Computed values

MoOCl4 adsorbed on amorphous HfO2 with 6.7 F per nm² (1.19 nm² cell) was studied in rev-vdW-DF2//r2SCAN+rVV10 (remark: not checked against measurements; one patch of a glass that a learned potential made; the slab has a lower form), where its molecular adsorption energy (negative if bound) equals -1.29 eV.